Calculated properties

Q: What does HSE06 hybrid DFT give for MgZn2CdO4 (Pm) (remark: doubtful: it includes the strain energy of another functional's geometry)?
A: The energy relative to the composition-weighted average of MgZn3O4 and MgCd3O4 in their Amm2 forms is 27.27 meV/atom.